{"formula": "gaseous CuCl(N2)⁻", "case": "doublet, anion of: chloro(dinitrogen)copper", "xc": "ωB97X-D3(BJ)", "harmonic wavenumber (mode 1 of 6 in ascending order) [cm-1]": 74, "harmonic wavenumber (mode 2 of 6 in ascending order) [cm-1]": 101, "harmonic wavenumber (mode 3 of 6 in ascending order) [cm-1]": 214, "harmonic wavenumber (mode 4 of 6 in ascending order) [cm-1]": 307, "harmonic wavenumber (mode 5 of 6 in ascending order) [cm-1]": 431, "harmonic wavenumber (mode 6 of 6 in ascending order) [cm-1]": 1954}
{"formula": "N occupying the oxygen site in amorphous 4:1:1 In-Ga-Zn oxide", "case": "O site originally coordinated by Ga (2.07 Å) and three In (2.18, 2.19 and 2.20 Å)", "xc": "HSE", "remark": "a learned potential made the glass; not checked against measurements, and a related check on crystals missed; a single hole may be bound too weakly; one site in one model", "effective correlation energy U [eV]": 0.18}
{"formula": "H interstitial in low-density amorphous InGaZnO4 (4.75 g/cm³)", "case": "EF at CBM, ½H2 as reference state, 168-atom structure no. 3", "xc": "HSE06 (relaxed in HSE06)", "remark": "a learned potential made the glass; not checked against measurements; includes a lasting rearrangement of the glass", "formation energy at the most stable site (charge -1, as a hydroxyl beside two trapped electrons) [eV]": -0.17}
{"formula": "gaseous GeO2", "case": "name: germanium dioxide", "xc": "r2SCAN-D4//ωB97X-D3(BJ)", "remark": "not checked against measurements", "adiabatic ionization energy [eV]": 11.70, "vertical electron affinity [eV]": 1.20, "adiabatic electron affinity [eV]": 2.17, "anion vertical detachment energy [eV]": 3.01}
{"formula": "gas-phase ion-pair formation e⁻ + BBr3(SMe2) → BBr2(SMe2)⁺ + Br⁻ + e⁻", "xc": "r2SCAN-D4//ωB97X-D3(BJ)", "remark": "not checked against measurements", "thermochemical threshold energy at 0 K [eV]": 6.22}
{"formula": "methylated a-SiO2 (SiOCH model) with 2.8 Si-CH3 and 1.4 OH per nm²", "case": "(diethylamino)trimethylsilane adsorbed, A = 1.45 nm² per cell", "xc": "ωB97M-V//r2SCAN+rVV10", "remark": "not checked against measurements; one patch of a glass that a learned potential made; the slab may have a lower form", "molecular adsorption energy (negative if bound) [eV]": -0.88}
{"formula": "Ru(0001), with a full layer of H in fcc hollows", "case": "surface Ru atom (bonded to 9 Ru, and to F of the adsorbate; level with the adsorbate-free surface's top heavy atom) beside reacted ClF3 (split into ClF2 (on Ru) and F (on Ru)), coverage 0.99 per nm²", "xc": "RPBE ΔSCF on r2SCAN+rVV10 geometries", "remark": "its lab check passed, but had no case like this; other products may be lower", "core-level Ru 3d5/2 binding energy (from the Fermi level, calibrated to one measured line) [eV]": 280.14, "core-level Ru 3d5/2 binding-energy shift (relative to the substrate's own line) [eV]": 0.15}
{"formula": "gas-phase dissociation AlMe2(OSiMe3)⁻ → AlMe(OSiMe3)⁻ + CH3", "xc": "ωB97M-V//ωB97X-D3(BJ)", "remark": "not checked against measurements; the ion is at best metastable", "dissociation energy at 0 K [eV]": 2.31}